DFT results

W(110) (clean surface), reaction Mo(MeCp)(CO)2(NO) → O* + C8H7MoNO2* (Mo(MeCp)(CO)2(NO) = dicarbonyl(methylcyclopentadienyl)(nitrosyl)molybdenum) at a full inhibitor layer of acetic acid (bound by AcOH → C2H3O2* + ½ H2; 7.4 per nm²), less one molecule per cell,, 1.48 nm² supercell
functional: r²SCAN+rVV10
reacting N-O distance at the transition state: 1.61 Å
reacting N-W distance at the transition state: 3.39 Å
reacting O-W distance at the transition state: 1.82 Å

bare (100) face of TiN, reaction Mo(MeCp)(CO)2(NO) → O* + C8H7MoNO2* (Mo(MeCp)(CO)2(NO) = dicarbonyl(methylcyclopentadienyl)(nitrosyl)molybdenum) at a full inhibitor layer of acetic acid (bound by AcOH → C2H3O2* + ½ H2; 5.6 per nm²), less one molecule per cell,, 1.78 nm² supercell
functional: r²SCAN+rVV10
reacting N-O distance at the transition state: 1.68 Å
reacting N-Ti distance at the transition state: 2.14 Å
reacting O-Ti distance at the transition state: 1.77 Å